DFT results

Task: estimate the HSE06 (partly with r2SCAN force constants) + T-matrix and Boltzmann transport result for a substitutional Ta impurity at the Zn site (TaZn) in ZnInGaO₄ [R3m] (modeled as ordered, q = +3 defects at 1E20/cm³, 300 K, single-mode relaxation-time approximation, no phonon scattering by electrons or holes) (remark: the same calculation in r2SCAN missed its lab check on dopants that give free carriers; the defect's scattering is probably a little low; the real, disordered material conducts heat much less well).
Answer: phonon MFP at 50% thermal conductivity accumulation 230 nm